Computed values

InGaZnO₄ in the amorphous phase, O atom (bonded to 3 In and 1 Ga; 3.86 Å from the defect) at interstitial H (charge +1; as a hydroxyl; nearest metals Ga at 2.5 Å, In at 2.7 Å, In at 2.8 Å, Ga at 3.1 Å and In at 3.1 Å) by HSE06 on r²SCAN geometries (remark: such values missed their lab check; a learned potential made the glass) → C_Q (e²qQ/h) of ¹⁷O 1.83 MHz
amorphous In-Ga-Zn-O (In:Ga:Zn = 2:1:1), O atom (bonded to 2 In and 1 Ga; 3.04 Å from the defect) at an O vacancy (charge 0; the missing O was bonded to 3 In and 1 Zn; nearest metals Zn at 1.7 Å, In at 1.8 Å, In at 2.2 Å, In at 2.6 Å and Zn at 3.5 Å) by HSE06 on r²SCAN geometries (remark: such values missed their lab check; a learned potential made the glass) → C_Q (e²qQ/h) of ¹⁷O 4.76 MHz
amorphous In-Ga-Zn oxide (In:Ga:Zn = 1:3:2), O atom (bonded to 3 Ga; 2.64 Å from the defect) at interstitial H (charge +1; as a hydroxyl; nearest metals Ga at 2.3 Å, Zn at 2.4 Å, Zn at 2.7 Å, Zn at 2.7 Å and Ga at 3.2 Å) by r²SCAN (remark: such values missed their lab check; a learned potential made the glass) → C_Q (e²qQ/h) of ¹⁷O 5.90 MHz, EFG asymmetry parameter η 0.60
amorphous In-Ga-Zn oxide (In:Ga:Zn = 10:1:1), O atom (bonded to 3 In and 1 Ga at 1.89 to 2.31 Å), defect-free, quenched sample 3 by HSE06 on r²SCAN geometries (remark: such values missed their lab check; a learned potential made the glass; the sign means little, as η is near 1) → C_Q (e²qQ/h) of ¹⁷O 2.22 MHz
amorphous In-Zn oxide (In:Zn = 1:5), O atom (bonded to 1 In and 4 Zn; 3.38 Å from the defect) at an O vacancy (charge +2; the missing O was bonded to 4 Zn; nearest metals Zn at 1.9 Å, Zn at 2.0 Å, Zn at 2.1 Å, Zn at 2.5 Å and Zn at 2.9 Å) by r²SCAN (remark: such values missed their lab check; a learned potential made the glass; the sign means little, as η is near 1) → C_Q (e²qQ/h) of ¹⁷O 2.41 MHz, EFG asymmetry parameter η 0.96
a-In-Zn-O (cation ratio In:Zn = 5:1), O atom (bonded to 3 In at 2.06 to 2.27 Å), quenched structure 2, no defects by r²SCAN with semicore states (remark: such values missed their lab check; a learned potential made the glass) → C_Q (e²qQ/h) of ¹⁷O 5.40 MHz
a-In-Zn-O (cation ratio In:Zn = 1:3), O atom (bonded to 1 In and 3 Zn at 1.93 to 2.26 Å), quenched structure 3, no defects by LAK on r²SCAN geometries (remark: such values missed their lab check; a learned potential made the glass) → C_Q (e²qQ/h) of ¹⁷O -2.05 MHz
amorphous In-Ga-Zn-O (In:Ga:Zn = 2:1:2), O atom (bonded to 3 In and 1 Zn at 1.98 to 2.27 Å), quenched structure 1, no defects by r²SCAN (remark: such values missed their lab check; a learned potential made the glass) → C_Q (e²qQ/h) of ¹⁷O 1.28 MHz, EFG asymmetry parameter η 0.08
amorphous In-Ga-Zn oxide (In:Ga:Zn = 2:3:1), O atom (bonded to 1 In and 3 Ga at 2.01 to 2.18 Å), defect-free, quenched sample 1 by r²SCAN (remark: such values missed their lab check; a learned potential made the glass) → C_Q (e²qQ/h) of ¹⁷O -2.59 MHz, EFG asymmetry parameter η 0.81
In₂O₃ in the amorphous phase, O atom (bonded to 4 In; 3.99 Å from the defect) at an O vacancy holding one H (charge +1; as H on metal; the missing O was bonded to 3 In; nearest metals In at 2.2 Å, In at 2.2 Å, In at 2.3 Å, In at 3.8 Å and In at 3.8 Å) by HSE06 on r²SCAN geometries (remark: such values missed their lab check; a learned potential made the glass) → C_Q (e²qQ/h) of ¹⁷O 2.56 MHz
amorphous In-Ga-Zn oxide (In:Ga:Zn = 1:1:2), O atom (bonded to 4 Zn at 1.91 to 2.01 Å), defect-free, quenched sample 1 by r²SCAN (remark: such values missed their lab check; a learned potential made the glass; the sign means little, as η is near 1) → C_Q (e²qQ/h) of ¹⁷O 0.62 MHz, EFG asymmetry parameter η 0.96
amorphous In-Ga-Zn-O (In:Ga:Zn = 1:3:6), O atom (bonded to 2 Ga and 1 Zn; 3.08 Å from the defect) at an O vacancy holding two H (charge +2; as one H on metal and a hydroxyl; the missing O was bonded to 1 Ga and 3 Zn; nearest metals Ga at 1.8 Å, Zn at 2.1 Å, Zn at 2.3 Å, Zn at 2.8 Å and Zn at 3.3 Å) by LAK on r²SCAN geometries (remark: such values missed their lab check; a learned potential made the glass; the structure isn't a minimum in HSE06) → C_Q (e²qQ/h) of ¹⁷O 5.03 MHz
Ga₂O₃ in the amorphous phase, O atom (bonded to 3 Ga at 1.91 to 1.93 Å), quenched structure 4, no defects by HSE06 on r²SCAN geometries (remark: such values missed their lab check; a learned potential made the glass) → C_Q (e²qQ/h) of ¹⁷O 3.75 MHz
amorphous In-Ga-Zn oxide (In:Ga:Zn = 3:1:2), O atom (bonded to 2 In, 1 Ga and 1 Zn; 3.14 Å from the defect) at an O vacancy holding one H (charge +1; as H on metal; the missing O was bonded to 2 In and 1 Ga; nearest metals In at 2.0 Å, In at 2.4 Å, Ga at 2.4 Å, Ga at 3.2 Å and Zn at 3.5 Å) by HSE06 on r²SCAN geometries (remark: such values missed their lab check; a learned potential made the glass; the sign means little, as η is near 1) → C_Q (e²qQ/h) of ¹⁷O 1.97 MHz
a-In-Ga-O (cation ratio In:Ga = 1:1), O atom (bonded to 2 In and 1 Ga at 1.84 to 2.20 Å), quenched structure 3, no defects by LAK on r²SCAN geometries (remark: such values missed their lab check; a learned potential made the glass) → C_Q (e²qQ/h) of ¹⁷O 4.51 MHz
amorphous In-Ga-Zn oxide (In:Ga:Zn = 2:2:1), O atom (bonded to 2 In, 1 Ga and 1 Zn at 1.88 to 2.25 Å), defect-free, quenched sample 2 by r²SCAN (remark: such values missed their lab check; a learned potential made the glass) → C_Q (e²qQ/h) of ¹⁷O 1.61 MHz, EFG asymmetry parameter η 0.18
amorphous In-Ga-Zn-O (In:Ga:Zn = 4:2:3), O atom (bonded to 1 Ga and 2 Zn; 2.81 Å from the defect) at interstitial H (charge -1; as a hydroxyl; nearest metals In at 2.6 Å, In at 2.7 Å, In at 2.8 Å, In at 2.8 Å and Zn at 3.1 Å) by HSE06 on r²SCAN geometries (remark: such values missed their lab check; a learned potential made the glass; it may ionize in a larger cell; metals trap two of the electrons, and in HSE06 such forms are almost never as stable as charge +1; includes a lasting rearrangement of the glass) → C_Q (e²qQ/h) of ¹⁷O 4.64 MHz